{"formula": "bare RuAl(110)", "case": "surface Ru atom (bonded to 6 Al and 4 Ru, and to S of the adsorbate; 0.1 Å above the adsorbate-free surface's top heavy atom; one of 2 alike) beside intact adsorbed EtSH, coverage 1.00 per nm²", "xc": "PBEsol ΔSCF on r²SCAN+rVV10 geometries", "remark": "its lab check passed, but had no case like this; its calibration, in a metal, may not carry over; at best metastable, as a reacted form is lower", "Ru 3d5/2 BE (vs. EF, one-point calibration to experiment) [eV]": 278.88}
{"formula": "O(2×2)/Ru(0001) surface with hcp-site O at 1/4 ML coverage", "case": "surface Ru atom (bonded to O and 9 Ru, and to Ru of the adsorbate; 1.1 Å below the adsorbate-free surface's top heavy atom) beside the adsorbed product of the step RuCp2 → Ru(C5H5)* + C5H5*, adsorbed at a surface density of 0.99 × 10¹⁴ per cm²", "xc": "PBEsol ΔSCF on r²SCAN+rVV10 geometries", "remark": "its lab check passed, but had no case like this; the product may have lower forms", "Ru 3d5/2 BE (vs. EF, one-point calibration to experiment) [eV]": 280.10, "ruthenium 3d5/2 core-electron binding energy shift (ΔCEBE) from the same level in the substrate [eV]": 0.11}
{"formula": "pristine Cu(111)", "case": "Ru atom (in C8H8O2Ru; bonded to 6 C, and to 3 Cu of the surface) of reacted tricarbonyl(1,3-cyclohexadiene)ruthenium (split into C8H8O2Ru (on Cu) and CO (on Cu)), adsorbed at a surface density of 1.14 × 10¹⁴ per cm²", "xc": "r²SCAN ΔSCF on r²SCAN+rVV10 geometries", "remark": "its lab check passed, but had no case like this; its calibration, in a metal, may not carry over; other products may be lower; less sure for a transition metal in a compound", "Ru 3d5/2 BE (vs. EF, one-point calibration to experiment) [eV]": 280.50}
{"formula": "HfO2(-111) (monoclinic, fluorinated, F coverage 18.3 nm⁻²)", "case": "Ru atom (bonded to 4 O) of intact adsorbed RuO4, adsorbed at a surface density of 0.76 × 10¹⁴ per cm²", "xc": "PBEsol ΔSCF on r²SCAN+rVV10 geometries", "remark": "its lab check passed, but had no case like this; the surface is metastable, as it has a lower form; its calibration, in a metal, may not carry over; a bond of the surface opens; less sure, as electrons probably drifted into a level that the hole pulls down; functionals disagree widely; less sure for a transition metal in a compound", "Ru 3d5/2 core-electron binding energy (CEBE) from the adsorbate-free substrate's vacuum level on a scale anchored to one measured line [eV]": 294.37}